Computed values

Crystal, Space group, System, Method, Remark, Result
α-quartz SiO2(0001) with 9.7 F per nm², -, "etch step (*O)2SiF2 + ClF3(g) → (*O)SiF3 + *OClF2 (ClF3 breaking the Si-O back bond), surface unit cell of 1.44 nm²", RPBE//r2SCAN+rVV10, r2SCAN+rVV10 missed its lab check on barriers; a lower path may exist; other bonds change too, reverse barrier 0.84 eV
"a rearranged form of amorphous InGaZnO4 with OH, after replacing 3.4 OH per nm² by Cl", -, 1.16 nm² cell, r2SCAN+rVV10, "a rebuilt layer, which a real surface needn't reach; from a provisional projection; one patch of a glass that a learned potential made", mean ICOHP of the intact back bonds to O before the modification (surface Zn bonded to 1 Cl of the added atoms) -1.65 eV; mean ICOHP of the intact back bonds to O after the modification (surface Zn bonded to 1 Cl of the added atoms) -1.78 eV
HfO2, Pca21, "Al on Hf's site next to F on O's site, in its lowest form at each charge", DD-r2SCAN, its two charges lie on unlike sites or axes; not checked against measurements, transition level above valence band (0/-2) 6.03 eV; pressure coefficient of the transition level's height above the valence band (0/-2) -1 meV/GPa; pressure coefficient of the transition level's depth below the conduction band (0/-2) 12 meV/GPa
surface reaction CH3CH2CH2CH_ads → CH3CH2CH2C_ads + H_ads on single-crystal Ru(10-15), -, -, RPBE//rev-vdW-DF2, not checked against measurements, reaction energy (each species adsorbed separately) -0.45 eV